First-principles data

BEEF-vdW gives the (010) facet of Co-Pt-Ni compound Co2Pt6Ni (Fmmm) (11.2 Å film) a net moment of 0.77 μB per atom.

PBEsol+SOC gives the V-Ir-Al compound VIrAl2 (Fm-3m) a net moment of 0.65 μB per atom.

DFT-r2SCAN predicts that the Sc-Mn-Fe-Cu compound Sc8MnFeCu6 (Fmmm) has a net moment of 0.29 μB per atom.

DFT-HSE06 gives Ru4Pt2CoNiAl8 (I4/mmm) (remark: doubtful) a net moment of 0.04 μB per atom.